First-principles data

When a neutral Nb antisite on the Mo site (next to 6 Se) in a sheet of Mo4 Nb1 S1 Se9 (30-atom cell, from the pure elements) is calculated with vdW-DF-C09 (remark: doubtful: it includes the strain energy of another functional's geometry), the E_form is -0.62 eV.

We ran PBEsol on a neutral La-site vacancy in Au2 Ge2 La1 (P4/nmm) (40-atom cell, from the pure elements) and found that its E_form is 4.28 eV.